DFT results

- ScZrTi2P2 (I4mm, No. 107): DFT-r2SCAN ΔE_f -1.27 eV/atom
- MgYAlPb2 (P3m1, No. 156): r2SCAN+SOC ΔE_f -0.31 eV/atom